[RPBE ΔSCF on r2SCAN+rVV10 geometries] Ru(0001) slab with an ordered (2×2) overlayer of O adatoms in threefold hcp positions (¼ monolayer), C atom (bonded to 3 H and Si; C-Si 1.89 Å; one of 2 alike) of intact adsorbed SiMe3(NHSiMe3), coverage = 0.99/nm2 (remark: not checked against measurements): core-level C 1s binding-energy shift (relative to C bonded to 3 H and Si in gaseous SiMe3(NHSiMe3), after adding the adsorbate-free surface's work function) = -1.03 eV
[PBE0-D3(BJ)] the gas-phase reaction Hf(OMe)4(SMe2) → Hf(OMe)4 + Me2S: interatomic distance from hafnium to the sulfur atom of the leaving ligand in the reactant = 2.875 angstrom, Σ(Wiberg-Mayer bond orders) to the leaving ligand = 0.27, relaxed bond stiffness (inverse compliance) of the bond being cleaved = 35 N/m, net Bader charge on the leaving group in the reactant = 0.06 e, unrelaxed electronic dissociation energy = 74 kJ/mol